Simulation summary

crystal & space group & method & result \\
\hline
rhombohedral PdPtCu2 & R3m & r2SCAN & ε2^inter(0.5 eV) 45; ε2^inter(0.75 eV) 40; ε2^inter(1 eV) 35; ε2^inter(1.25 eV) 27; ε2^inter(1.5 eV) 23; ε2^inter(2 eV) 17 \\
orthorhombic SrCa3Mg3 & Cmmm & r2SCAN & ε2^inter(3 eV) 5.1; ε2^inter(5 eV) 2.1 \\
Sc2Cu4Ga3Al & P-4m2 & r2SCAN & ε2^inter(3 eV) 15; ε2^inter(5 eV) 7.0 \\
hexagonal CaFe3Ge2 & P6_3/mmc & r2SCAN & ε2^inter(3 eV) 9.6; ε2^inter(5 eV) 6.0 \\
monoclinic Pr2AuP2O & C2/m & r2SCAN & ε2^inter(3 eV) 12; ε2^inter(5 eV) 9.1 \\
tetragonal MnRhO4 & I4_1md & r2SCAN+U & ε2^inter(3 eV) 6.4; ε2^inter(5 eV) 9.4 \\
tetragonal Li3Hg2Tl & P4/mmm & r2SCAN & ε2^inter(3 eV) 4.3; ε2^inter(5 eV) 2.0 \\
ZrTi3 & Cmcm & r2SCAN & ε2^inter(3 eV) 16; ε2^inter(5 eV) 6.1 \\